{"formula": "ordered CoAl1.5Ga0.5", "sg": "#224", "xc": "HSE06", "remark": "doubtful: it includes the strain energy of another functional's geometry", "energy of mixing ΔE_mix (reference states: CoAl2 and CoGa2, both in space group Fm-3m) [meV per atom]": -4.517}